Computed values

1. Rh3La2Ge5 [Ibam], compare: mixture: DFT-PBEsol GGA-PBEsol atomic volume 18.38 Å³ per atom, formation energy calculated with the PBEsol functional -0.887 eV atom⁻¹
2. calcium dichloride (CaCl2) [P-62m]: DD-RSH-CAM computed bandgap 7.6 eV; vs observed: CaCl2 (Pnnm): band gap 10.5 eV (single crystal, XPS and quantum yield)
3. GaZn2SbN4 [I-4]: r²SCAN+D4 formation energy -0.2 eV atom⁻¹
4. cubic Laves phase Ni2Ce: the RPA on formation and cohesion (on PBEsol's orbitals) formation energy in the random phase approximation -0.33 eV atom⁻¹
5. palladium(III) chloride (PdCl3) [Immm]: r²SCAN+rVV10 density ρ 4.10 g cm⁻³, decomposition energy ΔE_d (compound minus competing phases) 38 meV per atom, E_coh 2.72 eV atom⁻¹
6. Mn2OCl2 [F222]: a test of r²SCAN's magnetic order (no splitting calculated) HSE06-calculated average altermagnetic (AM) splitting of opposite-spin bands 0.000 eV
7. MnNi2LiO4 [C2/c]: r²SCAN+U net magnetic moment μ 0.0 Bohr magnetons per atom
8. La2BrCl2 [R3m]: HSEsol computed bandgap 0.0 eV